Simulation summary

| Crystal | Space group | System | Functional | Remark | Result |
|---|---|---|---|---|---|
| Nb9O25As(11-1) slab | C2 | - | r2SCAN | - | surface energy γ 0.89 J m⁻² |
| W2SnO8 | P2/c | - | HSE06 | - | magnetic moment per atom 0.00 μ_B/atom |
| CuSm2RbSe4 | Cmcm | - | HSE06 | 4f levels left out | calculated direct band gap 1.86 eV |
| AuMgLi4 | P6/mmm | - | r2SCAN | - | intrinsic resistivity at 300 K 15.7 μΩ·cm |
| HgCuSeI | Pna21 | - | DD-r2SCANH with spin-orbit coupling | - | calculated bandgap energy 1.54 eV |
| Cd6GeO8 | Fm-3m | (100) surface | r2SCAN | - | surface energy γ 0.72 J m⁻² |
| AlBiTeO6 | P312 | - | strained cells' stresses (r2SCAN) | - | longitudinal elastic modulus (AMSET input) 259 GPa |
| SnGaCuSe4 | I-4 | - | AMSET without the carriers' screening of phonons (r2SCAN's bands fitted to HSE06's, with spin-orbit coupling) | - | AMSET-calculated electron mobility μe at 300 K 463 cm2/V·s; AMSET power factor at 300 K and optimal electron doping 4.8 μW/(cm K²); n-type Seebeck coefficient S (10¹⁹ cm⁻³, 300 K, AMSET) -115 uV/K; peak dimensionless figure of merit for electron carriers at 300 K with an assumed phonon thermal conductivity κph 0.13; μe (AMSET, 300 K, second-best axis) 491 cm2/V·s; 1/τ_POP (electrons, pure crystal, 300 K) 19.7 per ps |
| Zn2Cu4Dy | I4/mmm | - | r2SCAN | - | clean-limit coherence length (r2SCAN) 2117 nm; defect-free London length λL with the r2SCAN functional 41 nm; twice the first moment of the Eliashberg function α²F(ω) 94.9 meV²; r2SCAN logarithmically averaged phonon energy ħω_log 12.8 meV |
| Sn3WO6 | R-3 | - | r2SCAN | without LO-TO splitting | highest-frequency Γ mode without LO–TO splitting 748 cm⁻¹ |
| BiPdS | P213 | - | r2SCAN | - | V/N 21.3 Å³ per atom |
| Sc2BiSe | P63/mmc | - | r2SCAN | - | bulk modulus B0 73 GPa |
| AlTa2C MAX phase | - | - | r2SCAN | - | r2SCAN electron-phonon resistivity at 300 K in the lowest-resistivity direction 9.75 μΩ·cm; ratio of the largest to the smallest principal resistivity calculated with r2SCAN 5.43; r2SCAN electron-phonon resistivity at 77 K in the Ziman approximation 1.75 μΩ·cm; phonon-limited temperature coefficient of resistivity α (r2SCAN, 300 K) 0.409 % per K; r2SCAN Drude scattering time τ at 300 K 14.5 fs; ħω_p (r²SCAN) 5.02 eV |
| Cd5Se4S | R3m | - | r2SCAN+rVV10 | - | V/N 27.7 Å³ per atom |
| InYSe3 | Cmc21 | - | HSE06+D3 | - | frequency of the highest optical mode at Γ calculated with the HSE06 hybrid functional, neglecting LO–TO splitting 235 cm⁻¹; strongest IR line intensity normalized to the sum of all IR intensities, calculated with HSE06 26 %; band strength A of the most intense infrared absorption with the HSE06 hybrid functional 337 km/mol per formula unit; volume-normalised total infrared band strength at the HSE06 level 9.88 km/mol per Å³; wavenumber of the most intense infrared band calculated with HSE06 170 cm⁻¹ |
| Pt3Se2 | R32 | - | r2SCAN | - | ρ 13.11 g/cc; energy above the convex hull of competing phases 242 meV atom⁻¹; energy of cohesion 4.51 eV/atom; DOS(EF) 0.42 per eV per atom |